{"formula": "AlIn₂Sc₃N₆", "sg": "Pmm2", "case": "neutral indium vacancy (V_In) (site 1 of 2), supercell of 48 atoms", "xc": "LC-ωPBE", "remark": "doubtful: the moment doesn't fit the electron count, so bands are partly filled on this k-mesh", "theoretical largest spacing between adjacent energy levels near the Fermi level [eV]": 2.095, "theoretical E_LUMO − E_HOMO [eV]": 0.000, "net spin magnetic moment per cell [Bohr magnetons]": 1.75, "largest local spin magnetic moment μ_spin [Bohr magnetons]": 0.685}
{"formula": "Sr₄TeSeH₄", "sg": "P2/m", "xc": "HSE06", "mixing enthalpy with respect to I4/mmm Sr₂TeH₂ and I4/mmm Sr₂SeH₂ [meV per atom]": 10.67}
{"formula": "Ca3AlO", "sg": "Pm-3m", "xc": "HSE03+SOC", "density of states N(E) averaged over approximately EF ± 0.4 eV [states/eV per atom]": 0.438}
{"formula": "Zr2InAl", "sg": "I4/mmm", "case": "(100) surface, 8.6 Å film", "xc": "r²SCAN", "⟨dNN⟩ [Å]": 3.026, "height difference between the highest and lowest nuclei in the film [Å]": 6.698, "shortest interatomic distance d_min [Å]": 3.010}